compound & symmetry & theory & remark & result \\
\hline
Zn$_2$Pt$_3$ & R$\bar{3}$m, #166 & SevenNet-l3i5 (machine-learned potential) & - & single-crystal elastic constant C44 45.83 GPa; isotropic Poisson ratio (VRH) 0.367; speed of sound (longitudinal, polycrystalline) 3.875 km s⁻¹; v$_t$ (polycrystal) 1.776 km s⁻¹; θ$_D$ from the mean sound velocity 241.5 K \\
GeS2 & P42/nmc & MACE-MPA-0+D3(BJ) (machine-learned potential) & - & single-crystal elastic constant C44 2.01 GPa; isotropic Poisson ratio (VRH) 0.272 \\
Ta$_4$CaNa$_3$N$_8$ & R$\bar{3}$m, #166 & PET-MAD-S 1.6 (machine-learned potential) & - & single-crystal elastic constant C44 79.96 GPa; Γ-point frequency of the computational cell's topmost phonon branch 685.9 cm⁻¹; excess enthalpy over a mechanical mixture of R$\bar{3}$m CaTaN$_2$ and R$\bar{3}$m NaTaN$_2$ -10.93 meV atom⁻¹; isotropic Poisson ratio (VRH) 0.214; speed of sound (longitudinal, polycrystalline) 6.223 km s⁻¹; v$_t$ (polycrystal) 3.752 km s⁻¹ \\
Pt$_2$YGe$_2$ & P4/nmm, #129 & SevenNet-l3i5 (machine-learned potential) & doubtful: it relaxed to a cell whose proportions differ from the given one's by over 8% & single-crystal elastic constant C44 21.05 GPa; isotropic Poisson ratio (VRH) 0.426; speed of sound (longitudinal, polycrystalline) 3.727 km s⁻¹; v$_t$ (polycrystal) 1.338 km s⁻¹; θ$_D$ from the mean sound velocity 170.1 K \\